HSE06 + SOC gives an AlGaN (Al fraction 0.875)/AlN heterostructure on GaN(0001) a CBO (AlN − Al0.875Ga0.125N) of 0.254 eV, a computed Eg(Al0.875Ga0.125N) of 4.80 eV and a computed Eg(AlN) of 5.08 eV.
r2SCAN+rVV10 predicts that the monoclinic HfTe3(001)/tetragonal BiOCl(001) interface has a closest atomic contact across the interface of 3.74 Å and an interfacial dipole of -0.113 eV.
r2SCAN meta-GGA predicts that the (131) Zr3P surface (Cmcm, No. 63) has a surface energy σ of 1.86 J/m2.
r2SCAN+rVV10 gives I4/mmm Sr2ZnN2(001) on R3m MoS2(0001) a work per unit area to separate the interface into two free surfaces of 0.727 J/m2, a closest atomic contact across the interface of 3.19 Å and an interfacial dipole of -2.93 eV.
r2SCAN+rVV10 predicts that the anti-ThCr2Si2-type La2BiO2(103)/cubic KTaO3(110) interface (remark: this method failed a lab check: work of separation) has a work per unit area to separate the interface into two free surfaces of 1.27 J/m2.
r2SCAN+rVV10 predicts that the Ti(0001)–LiF(110) interface has an equilibrium interface separation deq of 2.35 Å.
r2SCAN+rVV10 gives RuC3O3Br2 (C2/m, No. 12) an incompressibility of 13 GPa.
r2SCAN+rVV10 with HSE06 band edges gives δ-ZnCl2(010) with a cubic NaCl(100) overlayer a VBO (NaCl − ZnCl2) of -0.236 eV and a CBO (NaCl − ZnCl2) of 0.882 eV.